Simulation summary

GeF₃-SnH₃ + HO₂⁻ reaction in aqueous solution (Ge–Sn bond oxidation, GeSn cluster model), 3 extra explicit H2O, [etchant] = 1 M, multistep oxidation pathway by ωB97M-V/C-PCM//B3LYP-D4 (remark: this method missed its lab check) => Gibbs energy of the fourth intermediate relative to the separated reactants (with the bond broken and nothing in its place, 25 °C) -68.3 kJ/mol, Gibbs energy of the product complex relative to the separated reactants (25 °C) -439.9 kJ/mol